compound  symmetry  case  method  remark  result
CsHoCdTe3  Cmcm  Cd on Ho's site  DD-RSH-CAM  further charges may be stable; 4f levels left out  transition level above valence band (+1/-1) 0.45 eV; transition level below conduction band (+1/-1) 2.10 eV
AlN  -  Zn migration by the interstitial mechanism, wurtzite, charge 0  DFT (r2SCAN)  this method missed its lab check  migration barrier (within the (0 0 1) plane) 0.40 eV
trigonal manganese ditelluride  #164  -  r2SCAN+rVV10  -  net moment 1.05 μB/atom
MgRu2Ga2  P4/mbm  (210) surface, ending in half a plane of Mg over Ga  DFT (r2SCAN)  -  work function 4.06 eV
monoclinic Co(BF4)F (100)  #15  F termination above F and CoBF, from the bulk band edges  hybrid DFT (HSE06)  -  electron affinity 3.40 eV
La5N4F  Immm  (013) surface, ending in half a plane of La over F and, on the other side, ending in half a plane of La over N, La and N  DFT (r2SCAN)  -  mean surface energy 0.99 J/m²; mean tensile surface stress averaged over directions 0.1 N/m
BaSrPt  P3m1  -  r2SCAN+rVV10  -  layer net moment 0.32 μB per formula unit; layer thickness between outermost nuclei 3.21 Å; layer strain when freed 0.5 %; layer spacing in the crystal 7.28 Å; shortest contact between layers 4.73 Å
monoclinic magnesium germanium nitride  #8  C incorporated on the N sublattice (C_N), 2a position with (x, y, z) = (0.2, 0, 0.09)  r2SCAN with HSE06 band edges  -  transition level above valence band (0/-1) 1.23 eV; transition level below conduction band (0/-1) 1.53 eV